## BaLaRu2O6 (Fm-3m)
SevenNet-l3i5 (machine-learned potential) results
volume: 13.1 Å³/atom